Calculated properties

| Compound | Space group | Method | Magnetic moment [μB per atom] |
|---|---|---|---|
| LiMgPtGa | P-3m1 | PBEsol | 0.00 |
| Hf2GaN | P63/mmc | r2SCAN | 0.00 |